HSE06 hybrid DFT gives CuSScSe in #12 a computed E_gap of 1.79 eV.